Simulation summary

At the LAK on r²SCAN geometries level, an O atom (bonded to 1 In, 1 Ga and 2 Zn; 2.72 Å from the defect) at interstitial H (charge -1; as a hydroxyl; nearest metals Zn at 2.3 Å, Zn at 2.5 Å, Zn at 2.6 Å, In at 2.7 Å and Ga at 3.3 Å) in amorphous-phase InGaZnO$_{4}$ (remark: such values missed their lab check; a learned potential made the glass; it may ionize in a larger cell; metals trap two of the electrons, and in HSE06 such forms are almost never as stable as charge +1) shows a NQCC C_Q for ¹⁷O of 1.86 MHz.